GaAs (110) surface, otherwise clean, reaction CH3* + H* → CH4(g) (recombinative desorption) at two top atoms that face each other across a trough (Ga-CH3 and As-H), 1.35 nm² supercell by r2SCAN+rVV10 (remark: this method missed its lab check on barriers) => activation barrier 1.11 eV, backward barrier from the adsorbed products 1.86 eV
α-cristobalite SiO2(101) with 4.9 Q3 silanols (single Si-OH) per nm², reaction O-H* + Cr(acac)3 → O-Cr(acac)2* + Hacac (first ligand exchange), 1.63 nm² supercell by rev-vdW-DF2//r2SCAN+rVV10 (remark: r2SCAN+rVV10 missed its lab check on barriers; the saddle may be that of another motion) => E_a from the adsorbed state 1.26 eV, backward barrier from the adsorbed products 1.04 eV
bare MgO(100) surface, ligand transfer O* + BBr3 → O-BBr2* + Br*, which hands Br to a top Mg atom (originally bonded to 5 O), 1.41 nm² supercell by RPBE//r2SCAN+rVV10 (remark: not checked against measurements; the ligand ends on another atom; the saddle may be that of another motion) => E_a from the adsorbed state 0.58 eV, transition state energy with respect to the separated reactants -0.55 eV, reverse activation energy 0.08 eV
GaP (110) surface, otherwise clean, reaction C2H5* → H* + C2H4(g) (β-hydride elimination; the group's β H atom goes to a surface P atom that is bonded to its site) at two bonded surface atoms (Ga-C2H5 and bare P), 1.25 nm² supercell by rev-vdW-DF2//r2SCAN+rVV10 (remark: not checked against measurements) => activation barrier 1.16 eV, backward barrier from the adsorbed products 0.45 eV, overall barrier height, largest energy difference between any state and a later, higher one, counting desorption 1.16 eV
Si0.5Ge0.5(100)-(2×1), with one H on each dimer atom, etch step (*Ge)(*Si)(*SiH)Ge(OH) + H2O(g) → (*Si)(*SiH)Ge(OH)2 + *GeH (H2O breaking the Ge-Ge back bond), at the Ge that starts bonded to O at 1.81, Si at 2.40, Si at 2.47 and Ge at 2.45 Å, whose 2.45 Å bond breaks, 1.22 nm² cell by RPBE//r2SCAN+rVV10 (remark: r2SCAN+rVV10 missed its lab check on barriers; one random arrangement of the alloy) => E_a (from the adsorbed state) 1.82 eV, TS energy relative to isolated reactants 1.75 eV, reverse activation energy 0.74 eV
H-covered Si(001)-2×1, strained by +1.5% in its plane, reaction H* + H* → H2(g) (recombinative desorption; both atoms leave one Si atom) with both atoms from the first of two neighbouring top atoms that aren't dimerised (SiH-H and SiH-H), 2.44 nm² supercell by RPBE//r2SCAN+rVV10 (remark: r2SCAN+rVV10 missed its lab check on barriers) => E_a, largest rise from a local minimum to a saddle point 1.90 eV, ΔE‡_rev, largest rise from a minimum to a saddle 0.13 eV
Ge(111) with one H on each top Ge atom, etch step (*Ge)2GeI2 + I(g) → (*Ge)GeI3 + *Ge• (I• breaking the Ge-Ge back bond; once the site has reacted with 1 HI), 1.25 nm² supercell by r2SCAN+rVV10 (remark: this method missed its lab check on barriers; its electronic state is in doubt; semilocal DFT tends to lower or remove radicals' barriers) => E_a from the adsorbed state 0.39 eV, reverse activation energy 0.32 eV
hydroxylated α-Al2O3(0001) surface (15.3 bridging OH nm⁻²), reaction O-H* + (O)2SiHCl* → (O)3SiH* + HCl (later ligand exchange; following O-H* + SiHCl3 → O-SiHCl2* + HCl and then O-H* + O-SiHCl2* → (O)2SiHCl* + HCl; the grafted Si is bonded to two O of the surface), 1.37 nm² supercell by RPBE//r2SCAN+rVV10 (remark: r2SCAN+rVV10 missed its lab check on barriers; the saddle covers only part of the step) => E_a, largest rise from a local minimum to a saddle point 0.73 eV, overall barrier height, largest energy difference between any state and a later, higher one, counting desorption 0.73 eV
amorphous Nb2O5 network, reaction Nb-O + NH3 → Nb-NH2 + H-O of one molecule with one Nb-O bond, bond with min. E_TS among those tested by r2SCAN+rVV10 (remark: barely checked against measurements; a learned potential made the glass; probably about 0.2 eV too low, to judge by coupled cluster on molecules; the search is unsure in glasses with a metal) => activation energy E_a from the lowest-energy pre-reaction state at the bond 1.20 eV
GaN (10-10) facet with one Ga–NH2 bond per top Ga and one N–H bond per top N, reaction N-GaMe2* + N → N-GaMe(CH2)* + NH (hydrogen abstraction by a radical; following N-H* + GaMe3 → N-GaMe2* + CH4; the grafted Ga is bonded to one N and one NH2 of the surface), cell area 0.99 nm² by RPBE//r2SCAN+rVV10 (remark: not checked against measurements) => activation energy E_a measured from the adsorbed state 0.67 eV, TS energy relative to isolated reactants 0.70 eV, backward activation energy from the adsorbed product complex 0.10 eV, largest energy rise from any state to any later state along the reaction coordinate, including product desorption 0.70 eV
bare RuO2(110) surface, etch step CHF3(g) → CHF2 (on 1 O and 1 Ru) + F (on 1 Ru) (CHF3 breaking its C-F bond), 1.18 nm² supercell by r2SCAN+rVV10 (remark: not checked against measurements; r2SCAN+rVV10's magnetism here may be an artefact) => E_a from the adsorbed state 1.65 eV, transition state energy with respect to the separated reactants 0.84 eV, reverse activation energy 2.93 eV, E_a,overall (largest rise from any state to a later one) 1.65 eV
AlSb (110) surface, otherwise clean, reaction AsH3(g) + Cl* → AsH2* + HCl(g) (exchange with a surface group; the molecule's H atom bonds to the surface group's Cl atom, and the rest of the molecule stays on the surface) at a surface Al atom, neighbouring Sb capped by H, 1.61 nm² simulation cell by HSE06-D3(BJ)//r2SCAN+rVV10 (remark: not checked against measurements; a lower path may exist; no saddle was found; the barrier may be largely the molecule's release from another site) => E_a from the adsorbed state 2.28 eV